Simulation summary

* orthorhombic lead scandium tantalum oxide (Pb2ScTaO6) [Amm2], neutral Sc interstitial (Sc_{i}), simulation box of 30 atoms: DFT (PBE) greatest distance moved by any host atom 2.586 Å
* trigonal Ge2SeTe [P3m1], neutral Ge-site vacancy (V_{Ge}) (site 6 of 6), simulation box of 36 atoms: r2SCAN meta-GGA greatest distance moved by any host atom 0.190 Å